DFT results

We ran LAK ΔSCF on r²SCAN geometries on a Ga atom (with a share of the trapped electrons; neighbours O at 1.91, 1.94 and 1.95 Å; nearest metal In at 2.72 Å; 3.99 Å from the defect) at an O vacancy holding one H (charge -1; as H on metal; the missing O was bonded to 2 In and 1 Ga; nearest metals Ga at 1.9 Å, In at 2.1 Å, In at 2.3 Å, In at 3.2 Å and Ga at 3.3 Å) in indium gallium oxide (amorphous, 2 In per 1 Ga) (remark: not checked against measurements; a learned potential made the glass; metals trap two of the electrons, and in HSE06 such forms are almost never as stable as charge +1; without the cell's charged background, about 0.2 eV higher per unit of positive charge) and found that its E_B(Ga 2p) − ⟨E_B(Ga 2p, defect-free film)⟩ is -0.38 eV.

We ran LAK ΔSCF on r²SCAN geometries on a Ga atom (neighbours O at 1.84, 1.85 and 1.86 Å; H at 1.67 Å; nearest metal Zn at 2.94 Å; 1.67 Å from the defect) at an O vacancy holding one H (charge +1; as H on metal; the missing O was bonded to 3 Ga; nearest metals Ga at 1.7 Å, Ga at 1.9 Å, Ga at 2.4 Å, Ga at 3.6 Å and Ga at 3.8 Å) in amorphous multicomponent oxide with In, Ga and Zn cations in a mole ratio of 1:4:1 (remark: not checked against measurements; a learned potential made the glass; without the cell's charged background, about 0.2 eV higher per unit of positive charge) and found that its E_B(Ga 2p) − ⟨E_B(Ga 2p, defect-free film)⟩ is 0.37 eV.

We ran r²SCAN ΔSCF on C on O's site next to Zr on Ga's site in β-Ga2O3 (space group C2/m) (charge -1, on the Ga site with 6 O at 1.94 to 2.08 Å and the O site with 4 Ga at 1.87 to 2.08 Å, atom: Ga with 1 C at 1.93 Å and 5 O at 1.93 to 2.46 Å, 1.9 Å from the defect) (remark: such values missed their lab check, which had only other elements) and found that its Ga 2p core-level shift relative to the same site in the perfect crystal is -1.06 eV, its Ga 2p core-level shift with respect to the site-averaged pristine bulk value is -1.10 eV, its initial-state term of ΔE_B(Ga 2p) (defective minus perfect crystal, same site) is -0.71 eV and its final-state term of the Ga 2p CLS (referenced to the equivalent site in the defect-free bulk) is -0.35 eV.

When a Ga atom (bonded to 5 O at 1.80 to 2.19 Å; 4.1 Å from the defect's centre; 0.9 Å into the amorphous InGaZnO4 from the interface) at C on O's site with added H (charge +7; 4.5 Å into the amorphous InGaZnO4 from the interface) in a stack of a-SiO₂/a-InGaZnO₄ stack is calculated with PBEsol ΔSCF on HSE06 geometries (remark: atoms' shifts narrowly missed their lab check; one small model of the interface; includes a wider rearrangement of the stack; an unsure alignment; atoms move off their sites), the ΔE_B(Ga 2p) referenced to the average line position inside the a-InGaZnO₄ layer without the defect is 1.44 eV, the initial-state contribution to the Ga 2p core-level shift relative to the mean line position inside defect-free amorphous InGaZnO₄ is 1.23 eV and the Ga 2p CLS, screening part (ref. mean line inside defect-free a-InGaZnO₄) is 0.21 eV.

When a Ga atom (neighbours O at 1.87, 1.87 and 1.93 Å; H at 1.55 Å; nearest metal Zn at 2.80 Å; 1.55 Å from the defect) at an O vacancy holding two H (charge 0; as two H on metals; the missing O was bonded to 2 Ga and 1 Zn; nearest metals Ga at 1.7 Å, Ga at 1.9 Å, Zn at 2.0 Å, Zn at 3.0 Å and Ga at 3.1 Å) in gallium zinc oxide (amorphous, 2 Ga per 1 Zn) is calculated with HSE06 ΔSCF on r²SCAN geometries (remark: not checked against measurements; a learned potential made the glass), the E_B(Ga 2p) − ⟨E_B(Ga 2p, defect-free film)⟩ is -0.27 eV.